Calculated properties

Hf₄TiN₅(110) surface (I4/m), 19.9 Å thick film | PBEsol | calculated electronic band gap: 0.00 eV
HfNi₂Cu(100) surface (I4/mmm), 3.8 Å thick film | HISS+SOC | calculated electronic band gap: 0.00 eV
MgPb₂SnSe₄(010) surface (C2/m), 10.4 Å thick film | HSE12 | calculated electronic band gap: 0.88 eV
Ti₂Ni₂Al(101) surface (P4/mbm), 9.6 Å thick film | HSE06 | calculated electronic band gap: 0.00 eV
SbGaS₂Te(010) surface (Cc), 18.6 Å thick film | HISS | calculated electronic band gap: 1.73 eV
LaScO2 (C2/m) | r2SCAN | calculated electronic band gap: 0.00 eV
Au5CuBi4, (110) film, about 12 Å thick, with As for the outermost Bi | HSE06 | calculated electronic band gap: 0.00 eV
MgCe (Pm-3m) | PBEsol | calculated electronic band gap: 0.00 eV; vs experimental value: band gap = 0 eV (CsCl type, a metal, no gap)
PtAu₃In₂(100) surface (C2/m), 19.0 Å thick film | r²SCAN+SOC | calculated electronic band gap: 0.00 eV
ScHfRhZn (P4mm) | PBEsol+DMFT | calculated electronic band gap: 0.00 eV
Zr₂WVC₄ (R3m) | N12 | calculated electronic band gap: 0.00 eV
MgAl₂GeO₆(001) surface (C2/c), 10.0 Å thick film | PBEsol | calculated electronic band gap: 2.72 eV
Nb2WSiGe (Pmc21) | revTPSS | calculated electronic band gap: 0.00 eV
Pd₅Au₄Bi (P4/mmm) | HSE06 | calculated electronic band gap: 0.00 eV
Mg₄La₄ZnCd₃In₄ (P4̄3m) | r2SCAN | calculated electronic band gap: 0.00 eV
SrCo₂Sb₂(101) surface (I4/mmm), 12.0 Å thick film | PBEsol+DMFT | calculated electronic band gap: 0.00 eV
Ga₂SiSe (I4̄2d) | HSE06 | calculated electronic band gap: 1.81 eV
YAl₅N₆ (P2/m) | PBEsol | calculated electronic band gap: 1.83 eV
Pb₂SnSTe₂(112̄0) surface (P3m1), 11.0 Å thick film | HSE06 | calculated electronic band gap: 1.08 eV
InGeTe₃ (P3̄1m) | HISS | calculated electronic band gap: 1.21 eV
WIr₂Ga(110) surface (P4/mmm), 6.0 Å thick film | HSEsol+SOC | calculated electronic band gap: 0.00 eV
Cd₄HgSeTe₄(010) surface (Cm), 4.5 Å thick film | HISS | calculated electronic band gap: 2.80 eV
NbW(001) surface (P4/nmm), 6.5 Å thick film | r²SCAN+SOC | calculated electronic band gap: 0.00 eV
Ag3Te2 (P-421m), (101) surface, 8.3 Å film | HSE03 | calculated electronic band gap: 0.00 eV
CaCuSb(112̄0) surface (P6₃/mmc), 4.4 Å thick film | HSE06 | calculated electronic band gap: 1.62 eV
BaCa₂P₂ (P3̄m1) | HISS | calculated electronic band gap: 2.41 eV
K4HgP2 (R-3m) | WC | calculated electronic band gap: 1.02 eV
NiAl₂B₂ (P4/mbm) | PBEsol | calculated electronic band gap: 0.00 eV
KNa₂Sb(110) surface (Fm3̄m), 13.6 Å thick film | LDA (VWN) | calculated electronic band gap: 0.31 eV; vs experimental value: KNa2Sb (cubic, AlCu2Mn type, Fm-3m): band gap = 1.0 eV (p-type)
Zr₂N₂O (I4/mmm) | HSE06 | calculated electronic band gap: 2.70 eV
CdNi₃O₄ (Pm3̄n) | HSE06 (remark: doubtful) | calculated electronic band gap: 1.78 eV
PbClBr(110) surface (Pnma), 3.9 Å thick film | HSE06 | calculated electronic band gap: 4.16 eV